Simulation summary

r²SCAN run on NaTl3Cl4 (Pm-3m) finished: ρ = 5.12 g/cm³, decomposition energy (negative if stable) = 55 meV per atom, cohesive energy = 2.92 eV per atom
r²SCAN+rVV10 run on trigonal Na2PdBr6 (P-31m, trigonal) finished: total magnetic moment per atom = 0.00 Bohr magnetons per atom
r²SCAN+rVV10 run on hexagonal CsZnSb (P-6m2, hexagonal) finished: ρ = 4.98 g/cm³, decomposition energy (negative if stable) = -82 meV per atom, cohesive energy = 2.26 eV per atom
r²SCAN run on tetragonal BaAc2CdO5 (I4/mcm, tetragonal) finished: total magnetic moment per atom = 0.00 Bohr magnetons per atom
GGA-PBEsol run on trigonal YZrNbN3 (P3m1, trigonal) finished: enthalpy of formation = -1.68 eV per atom
r²SCAN run on tetragonal Ga4SiP2S (I-4, tetragonal) (remark: without LO-TO splitting) finished: ω_max(Γ) = 414 cm⁻¹
GGA-PBEsol run on tetragonal Pt2Si finished: logarithmic average phonon frequency ω_log = 11.7 meV, twice the first moment of the Eliashberg function α²F(ω) = 109 meV²
linear response in PBEsol run on rhombohedral Ti2NH (R-3m, rhombohedral) finished: λ = 0.30